Calculated properties

Calculations on (01-12) cleavage through a layer of substitutional Ca on Al sites in aluminum(III) oxide (R-3c) (corundum-type structure, 2.05 Ca per nm² or 1 per 2 primitive cells of the plane, neutral cell, cut between atomic planes 1.35 Å apart, with O outermost on both sides) with PBEsol on rescaled r2SCAN geometries (remark: not checked against measurements; may depend on the slab's thickness) yield a change in relaxed ideal work of fracture per Ca atom (energy at the new surface minus that in the bulk, negative if embrittling) of -2.77 eV, a relaxed (W_sep − W_sep,pure)/W_sep,pure of -24.6 % and a relaxed W_sep (total for the two surfaces) of 2.77 J m-2.